Calculated properties

| formula | case | method | remark | P_z(film center)/P_z(bulk) [%] |
|---|---|---|---|---|
| shorted metal-ferroelectric-metal structure of Pca2_1 Hf0.5Zr0.5O2(001) with Ti-terminated TiN(111) as top and bottom electrodes | 8 cation planes thick, ordered alloy, rock-salt TiN strained to fit the film, single domain, polarization counted from cubic fluorite, with Al in place of all the outermost cations and 1/2 O removed for each outermost cation at its top interface, polarized toward the top interface | r2SCAN+rVV10 | not checked against measurements; an interface reacted | 93 |